Calculated properties

Compound  Symmetry  Case  Method  Heat of solution of Sr on Zr's site [eV]  Heat of solution of Sr on Zr's site at saturation [eV]  Change of volume by one atom of Sr on Zr's site [Å³]
GaZr4C3  P63/mmc  dilute Sr impurity  DFT-PBEsol  1.06  1.48  7.0